DFT results

* AlInN2 (Cmmm): DFT-PBEsol transverse speed of sound in a polycrystal 3.509 km/s, elastic Debye temperature 492.7 K
* CrPd4(110) (I4/m), 12.9 Å thick film: MVS (remark: not the ground state) net magnetic moment 0.7 μB per atom